According to r²SCAN+U (on a learned potential's structures, which DFT didn't relax again where its forces were small, with any size correction from that potential's own relaxations), CrLaO3 (Pnma) (ion: O, by: vacancy, directions: 3) (remark: here with no correction for the supercell's size) has a 3D O vacancy migration barrier of 1.00 eV.